DFT results

r2SCAN meta-GGA run on Al3As2Sb (space group No. 119), neutral V_Al (next to 4 As), 54-atom supercell finished: average outward breathing displacement of the defect's nearest neighbours = -0.007 Å, maximum host-atom displacement = 0.064 Å
vdW-DF-C09 run on TaNbP2 (space group Imm2), neutral Nb vacancy, 36-atom cell finished: computed energy gap between occupied and unoccupied states = 0.000 eV
r2SCAN meta-GGA run on In3PAs2 (space group No. 156), (11-20) facet, thickness t = 4.2 Å finished: CBM depth below vacuum = 3.52 eV
DFT (PBEsol) run on TiNiSi2 (space group No. 123) finished: lattice constant a = 3.770 Å, unit cell dimension c = 3.500 Å
PBE+D3 run on InGaSb2 (space group P3m1) (remark: doubtful: it includes the strain energy of another functional's geometry) finished: enthalpy of formation = -0.11 eV atom⁻¹
DFT (PBE) run on Al6P3Sb2As (space group C2) (remark: doubtful) finished: static dielectric constant = 11.9
DFT (PBEsol) run on WVSe4, sheet finished: computed energy band gap = 0.00 eV
DFT (PBEsol) run on Co2PtPdSi4 (space group No. 6), neutral V_Co (next to 2 Co, 2 Pt and 6 Si), 32-atom supercell finished: average outward breathing displacement of the defect's nearest neighbours = -0.030 Å, maximum host-atom displacement = 0.183 Å
DFT (PBE) run on LuNi2B2C (space group No. 139), (100) facet, thickness t = 3.4 Å (remark: doubtful: it includes the strain energy of another functional's geometry) finished: surface energy = 2.19 J m⁻²
DFT (PBEsol) run on Fe (space group No. 225), (001) facet, thickness t = 8.5 Å (remark: doubtful) finished: density of states within about 0.2 eV of the Fermi energy = 2.262 states/eV per atom
PBE+D3 run on SnGe2 (space group No. 44), (010) facet, H-capped slab of thickness 6.4 Å finished: surface energy referenced to the bulk and molecular H2 = 0.527 J m⁻²
r2SCAN+D3(BJ) run on MgSnN2 (space group No. 160), (11-20) facet, thickness t = 6.8 Å finished: ionization potential = 5.27 eV
PBE+D2 run on InSb, (110) film, about 9 Å thick, with As for the outermost Sb finished: computed energy band gap = 0.56 eV
DFT (PBEsol) run on Ta (space group No. 229), (001) facet, thickness t = 6.6 Å finished: density of states within about 0.2 eV of the Fermi energy = 1.277 states/eV per atom
PBE+D3(BJ) run on ZnSiN2 (space group No. 160), (11-20) facet, thickness t = 9.3 Å finished: CBM depth below vacuum = 4.26 eV
PBE+D3(BJ) run on Mn2VSbTe5 (space group No. 156), sheet, layer count 1 finished: computed energy band gap = 0.00 eV